Simulation summary

| Formula | Symmetry | Case | Theory | Result |
|---|---|---|---|---|
| AgAuAl2S4 | P3m1 | 2 + 2 superlattice | DFT-PBEsol | formation energy -0.7 eV/atom |
| YLuNi4Sb2 | P-6m2 | 1 + 1 superlattice | PET-OMat-S (machine-learned potential) | volume 17 Å³/atom |
| MgAuB4 | P6/mmm, #191 | SL with (m, n) = (1, 1) | DFT-HSE06 | density of states within about 0.4 eV of the Fermi level 0.195 states/eV per atom |
| Be8CoIrAl2 | P-4m2, #115 | SL with (m, n) = (1, 1) | PET-OMat-S (machine-learned potential) | shear modulus (Hill average) 153.7 GPa; Young's modulus (Hill average) 354.6 GPa; Poisson's ratio (Hill average) 0.153; longitudinal speed of sound in a polycrystal 8.138 km/s; transverse speed of sound in a polycrystal 5.208 km/s; elastic Debye temperature 812.7 K |